Relaxed structures from a DFT study of TaBr adsorbed on Si-terminated TaSi2(10-12) precovered with 3.9 Cl per nm²

They can include metastable forms and reference structures, such as a clean host or a free molecule. Learned potentials proposed many of the starting structures, and made any amorphous part.

A slab (BrCl6Si60Ta28), relaxed in rev-vdW-DF2 with the first 45 atoms held:
95
Lattice="14.3049 0 0 -4.6427 10.6756 0 0 0 25" pbc="T T F"
Si 10.787 1.638 6
Si 6.519 2.264 6.038
Si -0.298 5.197 6
Si 9.74 5.822 6.038
Si 2.923 8.755 6
Si -1.344 9.381 6.038
Si 13.721 0.529 6.488
Si 2.636 4.087 6.488
Si 5.857 7.646 6.488
Ta 8.317 0.564 6.88
Si 4.068 1.101 6.86
Ta 11.538 4.123 6.88
Si 7.289 4.66 6.86
Ta 0.454 7.681 6.88
Si 10.509 8.218 6.86
Ta 0.257 3.004 7.31
Ta 3.478 6.563 7.31
Ta 6.698 10.121 7.31
Ta 1.67 0.107 7.74
Ta 4.891 3.665 7.74
Ta 8.112 7.224 7.74
Si 9.069 3.049 7.759
Si -2.015 6.607 7.759
Si 1.205 10.166 7.759
Si 12.182 1.921 8.132
Si 1.098 5.48 8.132
Si 4.319 9.038 8.132
Si 6.761 2.045 8.581
Si 2.493 2.671 8.62
Si 9.981 5.604 8.581
Si 5.714 6.229 8.62
Si -1.103 9.162 8.581
Si 8.935 9.788 8.62
Si 9.695 0.936 9.069
Si -1.389 4.494 9.069
Si 1.831 8.053 9.069
Si 0.042 1.508 9.442
Si 3.263 5.067 9.442
Si 6.483 8.625 9.442
Ta 4.291 0.971 9.461
Ta 7.512 4.53 9.461
Ta 10.733 8.088 9.461
Ta 10.536 3.411 9.891
Ta -0.548 6.97 9.891
Ta 2.672 10.528 9.891
Ta 11.955 0.53 10.296
Si 5.048 3.437 10.325
Ta 0.867 4.048 10.276
Si 8.279 7.008 10.325
Ta 4.088 7.649 10.292
Si -2.798 10.557 10.324
Si 8.18 2.325 10.701
Si 11.387 5.875 10.692
Si 0.325 9.428 10.71
Si 4.922 10.212 11.133
Si 2.694 2.434 11.226
Si 12.758 3.071 11.155
Si 5.892 6.011 11.249
Si 1.696 6.648 11.173
Si 9.108 9.563 11.26
Si 8.89 4.913 11.74
Si -2.195 8.465 11.729
Si 5.668 1.349 11.758
Si -0.757 5.396 11.94
Ta 0.265 1.425 11.984
Ta 3.476 4.985 11.992
Ta 6.697 8.544 11.987
Si 10.412 1.888 12.177
Si 2.549 8.984 12.179
Ta 3.314 0.233 12.445
Ta 6.536 3.805 12.417
Ta 9.776 7.359 12.429
Ta 7.944 0.829 12.811
Ta 0.028 7.907 12.833
Si 12.167 0.33 12.931
Si 1.084 3.878 12.929
Ta 11.167 4.459 12.868
Si 4.347 7.474 12.913
Si 4.175 2.826 13.139
Si -3.658 9.928 13.148
Si 7.421 6.381 13.151
Si 8.842 3.124 13.493
Si 0.976 10.215 13.497
Si 13.046 2.809 13.588
Si 1.818 6.159 13.636
Si -2.256 6.811 13.631
Si 5.149 9.871 13.734
Ta -0.48 5.249 14.515
Cl 3.337 1.585 14.765
Cl 6.543 5.134 14.75
Cl 9.773 8.753 14.787
Cl 6.735 0.437 15.143
Cl 9.9 4.062 15.164
Cl 5.511 9.471 15.784
Br -0.276 4.832 16.919

A slab (BrCl6Si60Ta28), relaxed in rev-vdW-DF2 with the first 45 atoms held:
95
Lattice="14.3049 0 0 -4.6427 10.6756 0 0 0 25" pbc="T T F"
Si 10.787 1.638 6
Si 6.519 2.264 6.038
Si -0.298 5.197 6
Si 9.74 5.822 6.038
Si 2.923 8.755 6
Si -1.344 9.381 6.038
Si 13.721 0.529 6.488
Si 2.636 4.087 6.488
Si 5.857 7.646 6.488
Ta 8.317 0.564 6.88
Si 4.068 1.101 6.86
Ta 11.538 4.123 6.88
Si 7.289 4.66 6.86
Ta 0.454 7.681 6.88
Si 10.509 8.218 6.86
Ta 0.257 3.004 7.31
Ta 3.478 6.563 7.31
Ta 6.698 10.121 7.31
Ta 1.67 0.107 7.74
Ta 4.891 3.665 7.74
Ta 8.112 7.224 7.74
Si 9.069 3.049 7.759
Si -2.015 6.607 7.759
Si 1.205 10.166 7.759
Si 12.182 1.921 8.132
Si 1.098 5.48 8.132
Si 4.319 9.038 8.132
Si 6.761 2.045 8.581
Si 2.493 2.671 8.62
Si 9.981 5.604 8.581
Si 5.714 6.229 8.62
Si -1.103 9.162 8.581
Si 8.935 9.788 8.62
Si 9.695 0.936 9.069
Si -1.389 4.494 9.069
Si 1.831 8.053 9.069
Si 0.042 1.508 9.442
Si 3.263 5.067 9.442
Si 6.483 8.625 9.442
Ta 4.291 0.971 9.461
Ta 7.512 4.53 9.461
Ta 10.733 8.088 9.461
Ta 10.536 3.411 9.891
Ta -0.548 6.97 9.891
Ta 2.672 10.528 9.891
Ta 11.95 0.529 10.29
Si 5.052 3.438 10.326
Ta 0.868 4.051 10.287
Si 8.263 7.008 10.311
Ta 4.089 7.644 10.294
Si -2.816 10.558 10.312
Si 8.186 2.326 10.702
Si 11.369 5.879 10.697
Si 0.316 9.431 10.711
Si 4.92 10.206 11.136
Si 2.68 2.433 11.227
Si 12.772 3.065 11.16
Si 1.701 6.643 11.156
Si 9.128 9.584 11.244
Si 5.892 6.006 11.267
Si -2.209 8.496 11.7
Si 5.652 1.343 11.771
Si 8.899 4.905 11.765
Si -0.771 5.421 11.941
Ta 0.267 1.398 12.016
Ta 3.475 4.973 11.986
Ta 6.702 8.538 11.993
Si 10.433 1.892 12.181
Si 2.541 8.997 12.188
Ta 3.275 0.233 12.43
Ta 6.543 3.793 12.427
Ta 9.77 7.369 12.38
Ta 7.943 0.832 12.811
Ta 0.01 7.901 12.836
Si 12.222 0.356 12.913
Si 1.062 3.948 12.944
Ta 11.204 4.45 12.867
Si 4.354 7.524 12.917
Si 4.164 2.818 13.139
Si 7.437 6.376 13.155
Si -3.759 9.789 13.243
Si 8.859 3.122 13.5
Si 0.944 10.22 13.501
Si 1.897 6.23 13.598
Si -2.387 6.908 13.668
Si 5.285 10.033 13.748
Si -1.133 2.895 13.785
Ta -0.443 5.535 14.518
Cl 3.279 1.586 14.748
Cl 6.539 5.13 14.753
Cl 6.72 0.443 15.135
Cl 9.959 4.032 15.156
Cl 13.343 2.191 15.786
Cl 5.62 9.58 15.786
Br -0.147 5.848 16.922

A slab (BrCl6Si60Ta28), relaxed in rev-vdW-DF2 with the first 45 atoms held:
95
Lattice="14.3049 0 0 -4.6427 10.6756 0 0 0 25" pbc="T T F"
Si 10.787 1.638 6
Si 6.519 2.264 6.038
Si -0.298 5.197 6
Si 9.74 5.822 6.038
Si 2.923 8.755 6
Si -1.344 9.381 6.038
Si 13.721 0.529 6.488
Si 2.636 4.087 6.488
Si 5.857 7.646 6.488
Ta 8.317 0.564 6.88
Si 4.068 1.101 6.86
Ta 11.538 4.123 6.88
Si 7.289 4.66 6.86
Ta 0.454 7.681 6.88
Si 10.509 8.218 6.86
Ta 0.257 3.004 7.31
Ta 3.478 6.563 7.31
Ta 6.698 10.121 7.31
Ta 1.67 0.107 7.74
Ta 4.891 3.665 7.74
Ta 8.112 7.224 7.74
Si 9.069 3.049 7.759
Si -2.015 6.607 7.759
Si 1.205 10.166 7.759
Si 12.182 1.921 8.132
Si 1.098 5.48 8.132
Si 4.319 9.038 8.132
Si 6.761 2.045 8.581
Si 2.493 2.671 8.62
Si 9.981 5.604 8.581
Si 5.714 6.229 8.62
Si -1.103 9.162 8.581
Si 8.935 9.788 8.62
Si 9.695 0.936 9.069
Si -1.389 4.494 9.069
Si 1.831 8.053 9.069
Si 0.042 1.508 9.442
Si 3.263 5.067 9.442
Si 6.483 8.625 9.442
Ta 4.291 0.971 9.461
Ta 7.512 4.53 9.461
Ta 10.733 8.088 9.461
Ta 10.536 3.411 9.891
Ta -0.548 6.97 9.891
Ta 2.672 10.528 9.891
Ta 11.954 0.491 10.283
Si 5.056 3.448 10.319
Ta 0.864 4.082 10.293
Si 8.277 7.006 10.322
Ta 4.088 7.651 10.284
Si -2.809 10.556 10.319
Si 8.154 2.324 10.696
Si 11.406 5.87 10.711
Si 0.326 9.437 10.706
Si 1.693 6.649 11.143
Si 2.672 2.449 11.243
Si 12.785 3.085 11.156
Si 5.885 6.01 11.249
Si 9.124 9.55 11.226
Si 4.899 10.194 11.153
Si 5.692 1.351 11.745
Si 8.879 4.923 11.718
Si -2.205 8.466 11.746
Si 10.326 1.848 11.934
Ta 0.261 1.419 11.983
Ta 3.473 4.978 11.985
Ta 6.691 8.548 11.975
Si -0.663 5.448 12.18
Si 2.581 9.002 12.198
Ta 3.321 0.247 12.413
Ta 6.541 3.808 12.421
Ta 9.745 7.353 12.441
Ta 11.105 4.344 12.838
Ta 0.054 7.973 12.85
Si 12.16 0.361 12.948
Ta 7.982 0.877 12.862
Si 1.101 3.893 12.933
Si 4.359 7.452 12.904
Si 4.201 2.808 13.137
Si -3.692 9.941 13.137
Si 7.401 6.388 13.153
Si -2.27 6.656 13.494
Si 0.992 10.262 13.491
Si 12.967 2.639 13.601
Si 8.78 3.263 13.584
Si 1.883 6.316 13.565
Si 5.321 9.99 13.784
Ta 10.663 1.922 14.526
Cl 3.33 1.573 14.758
Cl 6.548 5.196 14.793
Cl 9.754 8.711 14.76
Cl -1.204 7.635 15.143
Cl 6.737 0.489 15.157
Cl 5.446 9.249 15.784
Br 10.95 2.188 16.94

A slab (BrCl6Si60Ta28), relaxed in rev-vdW-DF2 with the first 45 atoms held:
95
Lattice="14.3049 0 0 -4.6427 10.6756 0 0 0 25" pbc="T T F"
Si 10.787 1.638 6
Si 6.519 2.264 6.038
Si -0.298 5.197 6
Si 9.74 5.822 6.038
Si 2.923 8.755 6
Si -1.344 9.381 6.038
Si 13.721 0.529 6.488
Si 2.636 4.087 6.488
Si 5.857 7.646 6.488
Ta 8.317 0.564 6.88
Si 4.068 1.101 6.86
Ta 11.538 4.123 6.88
Si 7.289 4.66 6.86
Ta 0.454 7.681 6.88
Si 10.509 8.218 6.86
Ta 0.257 3.004 7.31
Ta 3.478 6.563 7.31
Ta 6.698 10.121 7.31
Ta 1.67 0.107 7.74
Ta 4.891 3.665 7.74
Ta 8.112 7.224 7.74
Si 9.069 3.049 7.759
Si -2.015 6.607 7.759
Si 1.205 10.166 7.759
Si 12.182 1.921 8.132
Si 1.098 5.48 8.132
Si 4.319 9.038 8.132
Si 6.761 2.045 8.581
Si 2.493 2.671 8.62
Si 9.981 5.604 8.581
Si 5.714 6.229 8.62
Si -1.103 9.162 8.581
Si 8.935 9.788 8.62
Si 9.695 0.936 9.069
Si -1.389 4.494 9.069
Si 1.831 8.053 9.069
Si 0.042 1.508 9.442
Si 3.263 5.067 9.442
Si 6.483 8.625 9.442
Ta 4.291 0.971 9.461
Ta 7.512 4.53 9.461
Ta 10.733 8.088 9.461
Ta 10.536 3.411 9.891
Ta -0.548 6.97 9.891
Ta 2.672 10.528 9.891
Ta 11.947 0.522 10.295
Si 5.062 3.441 10.321
Ta 0.869 4.094 10.306
Si 8.273 7.001 10.322
Ta 4.088 7.609 10.272
Si -2.803 10.568 10.323
Si 8.187 2.316 10.702
Si 11.408 5.879 10.705
Si 0.295 9.442 10.693
Si 1.686 6.635 11.115
Si 12.775 3.092 11.154
Si 5.907 5.996 11.227
Si 9.114 9.57 11.247
Si 4.916 10.207 11.162
Si 2.667 2.449 11.258
Si 5.66 1.357 11.727
Si 8.881 4.914 11.749
Si -2.179 8.477 11.743
Si 2.465 8.957 11.949
Ta 0.259 1.426 11.989
Ta 3.483 4.987 11.97
Ta 6.694 8.547 11.997
Si 10.415 1.885 12.171
Si -0.666 5.443 12.175
Ta 3.329 0.246 12.429
Ta 6.532 3.795 12.438
Ta 9.763 7.368 12.413
Ta 7.891 0.808 12.803
Ta 11.141 4.414 12.846
Ta 0.118 7.998 12.846
Si 12.175 0.292 12.945
Si 1.109 3.884 12.947
Si 4.266 7.417 12.931
Si 7.39 6.39 13.142
Si -3.662 9.935 13.147
Si 4.196 2.824 13.151
Si 8.82 3.105 13.49
Si -2.226 6.709 13.488
Si 12.85 2.637 13.569
Si 1.946 6.31 13.617
Si 4.997 9.699 13.615
Si 0.966 10.376 13.617
Ta 2.723 8.853 14.576
Cl 3.338 1.638 14.795
Cl 6.535 5.146 14.758
Cl 9.772 8.684 14.758
Cl 9.877 4.076 15.144
Cl -1.123 7.603 15.155
Cl 2.453 6.518 15.822
Br 3.051 9.703 16.89

A slab (Cl6Si60Ta27), relaxed in rev-vdW-DF2 with the first 45 atoms held:
93
Lattice="14.3049 0 0 -4.6427 10.6756 0 0 0 25" pbc="T T F"
Si 10.787 1.638 6
Si 6.519 2.264 6.038
Si -0.298 5.197 6
Si 9.74 5.822 6.038
Si 2.923 8.755 6
Si -1.344 9.381 6.038
Si 13.721 0.529 6.488
Si 2.636 4.087 6.488
Si 5.857 7.646 6.488
Ta 8.317 0.564 6.88
Si 4.068 1.101 6.86
Ta 11.538 4.123 6.88
Si 7.289 4.66 6.86
Ta 0.454 7.681 6.88
Si 10.509 8.218 6.86
Ta 0.257 3.004 7.31
Ta 3.478 6.563 7.31
Ta 6.698 10.121 7.31
Ta 1.67 0.107 7.74
Ta 4.891 3.665 7.74
Ta 8.112 7.224 7.74
Si 9.069 3.049 7.759
Si -2.015 6.607 7.759
Si 1.205 10.166 7.759
Si 12.182 1.921 8.132
Si 1.098 5.48 8.132
Si 4.319 9.038 8.132
Si 6.761 2.045 8.581
Si 2.493 2.671 8.62
Si 9.981 5.604 8.581
Si 5.714 6.229 8.62
Si -1.103 9.162 8.581
Si 8.935 9.788 8.62
Si 9.695 0.936 9.069
Si -1.389 4.494 9.069
Si 1.831 8.053 9.069
Si 0.042 1.508 9.442
Si 3.263 5.067 9.442
Si 6.483 8.625 9.442
Ta 4.291 0.971 9.461
Ta 7.512 4.53 9.461
Ta 10.733 8.088 9.461
Ta 10.536 3.411 9.891
Ta -0.548 6.97 9.891
Ta 2.672 10.528 9.891
Ta 11.954 0.522 10.286
Si 5.051 3.447 10.328
Ta 0.866 4.076 10.282
Si 8.277 7.013 10.313
Ta 4.09 7.639 10.283
Si -2.815 10.557 10.315
Si 8.183 2.324 10.695
Si 11.394 5.895 10.69
Si 0.321 9.434 10.693
Si 12.785 3.079 11.139
Si 4.919 10.198 11.135
Si 2.666 2.445 11.246
Si 1.683 6.644 11.164
Si 5.889 6.008 11.26
Si 9.132 9.579 11.254
Si -2.221 8.49 11.714
Si 5.662 1.352 11.76
Si 8.898 4.913 11.755
Ta 0.262 1.394 12.013
Ta 3.469 4.992 11.996
Ta 6.705 8.543 11.992
Si 10.426 1.885 12.162
Si -0.711 5.46 12.187
Si 2.567 8.991 12.203
Ta 3.292 0.236 12.424
Ta 6.547 3.799 12.423
Ta 9.783 7.36 12.376
Ta 7.953 0.834 12.806
Ta 11.182 4.43 12.808
Ta 0.021 7.967 12.807
Si 12.208 0.353 12.915
Si 1.056 3.859 12.91
Si 4.361 7.442 12.912
Si 4.176 2.818 13.135
Si 7.429 6.377 13.139
Si -3.757 9.771 13.251
Si 8.866 3.128 13.492
Si 0.969 10.247 13.496
Si 1.702 6.216 13.586
Si -2.214 6.868 13.619
Si 13.004 2.785 13.729
Si 5.235 9.958 13.735
Cl 3.296 1.587 14.739
Cl 6.571 5.134 14.75
Cl 6.739 0.472 15.137
Cl 9.968 4.041 15.133
Cl -0.936 2.368 15.77
Cl 5.549 9.517 15.777
